Computed values

Calculations on an In atom (with a share of the trapped electrons; neighbours O at 2.08, 2.20, 2.24 and 2.25 Å; nearest metal Zn at 2.71 Å; 2.08 Å from the defect) at an O vacancy (charge 0; the missing O was bonded to 3 In and 1 Zn; nearest metals Zn at 1.6 Å, In at 2.1 Å, In at 2.3 Å, In at 2.8 Å and In at 2.9 Å) in amorphous In-Ga-Zn-O (In:Ga:Zn = 5:1:6) with LAK ΔSCF on r2SCAN geometries (remark: not checked against measurements; a learned potential made the glass) yield an In 3d core-level binding energy shift relative to the In average in the defect-free film of -0.59 eV. Calculations on an In atom (with a share of the trapped electrons; neighbours O at 2.15, 2.18, 2.24 and 2.26 Å; nearest metal Zn at 2.68 Å; 3.42 Å from the defect) at interstitial H (charge -1; as a hydroxyl; nearest metals In at 2.3 Å, Zn at 2.3 Å, Zn at 2.6 Å, In at 2.7 Å and In at 2.8 Å) in amorphous In-Ga-Zn oxide (In:Ga:Zn = 3:1:1) with r2SCAN ΔSCF (remark: not checked against measurements; a learned potential made the glass; it may ionize in a larger cell; metals trap two of the electrons, and in HSE06 such forms are almost never as stable as charge +1; without the cell's charged background, about 0.2 eV higher per unit of positive charge) yield an In 3d core-level binding energy shift relative to the In average in the defect-free film of -0.45 eV. With r2SCAN ΔSCF, we obtain for Si on the In site paired with a P-on-In antisite in zinc-blende InP (F$\bar{4}$3m) (charge +1, atom: In with 4 P at 2.54 to 2.64 Å, 4.1 Å from the defect) (remark: such values missed their lab check, which had only other elements; one k-point can split like atoms by about 0.3 eV) an In 3d BE shift vs. pristine crystal of 0.45 eV, an initial-state term of ΔE$_B$(In 3d) (defective minus perfect crystal) of 0.46 eV and a core-hole screening component of the indium 3d XPS chemical shift vs. the defect-free crystal of -0.01 eV.